DFT results

r2SCAN, of the electrons alone, at long wavelengths run on CsRbCl2 (P4/mmm) finished: real part of the refractive index = 1.639, linear birefringence = 0.001
PBEsol+U, of the electrons alone, at long wavelengths run on UCe₂O₅ (R-3m) finished: real part of the refractive index = 2.277, linear birefringence = 0.001
r2SCAN, of the electrons alone, at long wavelengths run on Na3ScO2(N3)2 (C2/m) finished: real part of the refractive index = 1.688, linear birefringence = 0.169
PBEsol+U, of the electrons alone, at long wavelengths run on ferrous chloride (FeCl₂) (C2/m) (remark: relaxed again into space group R-3m) finished: real part of the refractive index = 1.847, linear birefringence = 0.295; vs measured: FeCl2 (R-3m): refractive index 1.567 (at 589 nm, 298 K)
r2SCAN, of the electrons alone, at long wavelengths run on CsLuS2 (P63/mmc) finished: real part of the refractive index = 2.171, linear birefringence = 0.118
r2SCAN, of the electrons alone, at long wavelengths run on CaGeF₆ (Pna2₁) finished: real part of the refractive index = 1.410, linear birefringence = 0.007
r2SCAN, of the electrons alone, at long wavelengths run on PtKCsP₂ (Cmcm) finished: real part of the refractive index = 2.615, linear birefringence = 0.885
r2SCAN, of the electrons alone, at long wavelengths run on Li₃Al₃O₂C₄N₈ (P-3m1) finished: real part of the refractive index = 1.802, linear birefringence = 0.306
HSE06+D3, of the electrons alone, at long wavelengths run on BeGeF₄ (P2₁/m) finished: real part of the refractive index = 1.513, linear birefringence = 0.059
r2SCAN, of the electrons alone, at long wavelengths run on CsH₄F₅ (Fdd2) finished: real part of the refractive index = 1.333, linear birefringence = 0.022
r2SCAN, of the electrons alone, at long wavelengths run on M-type LuTaO4 (C2/c) finished: real part of the refractive index = 2.098, linear birefringence = 0.123
r2SCAN, of the electrons alone, at long wavelengths run on CuBa₂O₂Cl (R3m) finished: real part of the refractive index = 1.889, linear birefringence = 0.097